We ran r2SCAN + spin-orbit coupling on D1a WNi₄ (remark: not checked against measurements) and found that its electron-phonon coupling constant λ is 0.235, its transport electron-phonon coupling constant λ_tr (along a) is 0.286, its transport electron-phonon coupling constant λ_tr (along c) is 0.287 and its logarithmic average phonon energy ω_log is 21.6 meV.
When alpha-MoB is calculated with DFT-r2SCAN (remark: not checked against measurements), the electron-phonon coupling constant λ is 0.403, the transport electron-phonon coupling constant λ_tr (along a) is 0.434, the transport electron-phonon coupling constant λ_tr (along c) is 0.390 and the logarithmic average phonon energy ω_log is 32.0 meV.